Cu<sub>2</sub>Ni<sub>8</sub>Co<sub>2</sub>WMo<sub>3</sub> (I4/mmm) / DFT (PBEsol) / calculated density 10.54 g/cm3 / average nearest-neighbor distance 2.539 Å / cell parameter a 5.092 Å / lattice parameter c 14.42 Å / average nearest-neighbor distance around W (CN = 12) 2.546 Å / average nearest-neighbor distance around Mo (CN = 12) 2.547 Å
GaAl<sub>3</sub>Pd<sub>10</sub>Mg<sub>2</sub> (Amm2) / DFT (r2SCAN) / calculated density 8.885 g/cm3 / average nearest-neighbor distance 2.626 Å / cell parameter a 5.785 Å / lattice parameter b 5.790 Å / lattice parameter c 14.10 Å / average nearest-neighbor distance around Al (CN = 12) 2.680 Å